crystal  space group  case  theory  remark  energy of formation [eV per atom]  experiment
Hf3ZrCN3  I4mm, tetragonal  -  DFT-PBE  -  -1.57  -
ordered Si2.5Ge0.5C2  R3m, rhombohedral  -  DFT (LDA)  -  0.44  -
BaFeInF7  C2/c, monoclinic  -  PBE+U  -  -3.17  -
Al2PAs  P-4m2  -  DFT-PBEsol  -  -0.50  -
WMoS3Te  P2_1/m, monoclinic  -  DFT (LDA)  doubtful: it includes the strain energy of another functional's geometry  -0.81  -
NiHgPb4  I422  -  PET-OMat-S (machine-learned potential)  -  0.11  -
Zn2MnO4  P4_122, tetragonal  -  PBE+U  -  -1.82  -
Ba3RuTi2O9  P4/mmm, tetragonal  -  revPBE  doubtful: it includes the strain energy of another functional's geometry  -2.60  -
ZrTi4V2N7  R3m, rhombohedral  -  DFT (LDA)  doubtful: it includes the strain energy of another functional's geometry  -1.90  -
AuCuFe2Bi2  P-4m2  -  DFT-PBE  -  0.31  -
β-gallium oxide  -  -  DFT-r2SCAN  doubtful: it includes the strain energy of another functional's geometry  -2.11  formation enthalpy = -1089.1 kJ/mol (monoclinic, 298 K)
TaSbO5  P2/m, monoclinic  -  DFT (LDA)  doubtful: it includes the strain energy of another functional's geometry  -2.35  -
Lu2CoIn3  P6_3/mmc, hexagonal  -  DFT-PBEsol  -  -0.28  -
Pb2SnHfO6  P4mm, tetragonal  -  SevenNet-0 (machine-learned potential)  -  -2.02  -
HfWO5  Pmma, orthorhombic  -  DFT-PBEsol  -  -2.72  -
V3Al  Pm-3n  spins ferromagnetic  DFT-PBE  -  -0.14  -
ordered TiSe0.5Te1.5  P3m1, trigonal  -  rev-vdW-DF2  -  -0.71  -
CoNiSi2  Pmc2_1, orthorhombic  -  DFT-PBEsol  -  -0.63  -
Pd3Au3Sn2  Pmm2, orthorhombic  -  SCAN  doubtful: it includes the strain energy of another functional's geometry  -0.26  -
CoNiAu2Sn4  C2/m, monoclinic  -  SCAN  doubtful: it includes the strain energy of another functional's geometry  -0.21  -
PbGeBr6  P312, trigonal  -  MS2  doubtful: it includes the strain energy of another functional's geometry  -0.69  -
HfSi4C5  P3m1  -  DFT-PBE  -  -0.14  -
ordered Hf0.5Zr0.5N  R3m, rhombohedral  -  DFT-r2SCAN  -  -1.69  -
LaAu3InAl  P2/m, monoclinic  -  PET-OMat-S (machine-learned potential)  -  -0.60  -
Pt2AgNiSi4  Pm, monoclinic  -  DFT-PBE  -  -0.36  -
ordered GaAs0.25Sb0.75  P-43m, cubic  -  PBE+D3(BJ)  -  -0.14  -
Mg2GaAl3O8  Cm, monoclinic  -  PBEsol+D3  doubtful: it includes the strain energy of another functional's geometry  -2.76  -
WSeTe  P-6m2, hexagonal  -  PET-OMat-S+D3(BJ) (machine-learned potential)  -  -0.29  -
MoSiC2  P6_3mc, hexagonal  -  DFT-PBEsol  -  0.31  -
TaMoCo6  P4/mmm, tetragonal  -  DFT-r2SCAN  doubtful: it includes the strain energy of another functional's geometry  0.05  -
elpasolite Cs2LiLaCl6  Fm-3m  -  MACE-MPA-0+D3(BJ) (machine-learned potential)  -  -2.39  -
rock-salt ScN  Fm-3m  -  DFT-PBE  -  -1.93  formation enthalpy = -284.5 kJ/mol (single crystal, 298 K)